| crystal | method | C-F bond length in the transition state (breaking bond) [Å] | ν_imag of the transition state (magnitude, slab frozen) [cm-1] | net Bader charge of the adsorbate at the transition state [e] | ZPVE correction to the forward barrier height [eV] |
|---|---|---|---|---|---|
| dissociation of adsorbed CF2O into adsorbed CFO and F on Ir(100) | rev-vdW-DF2 | 1.50 | 60 | -0.68 | -0.02 |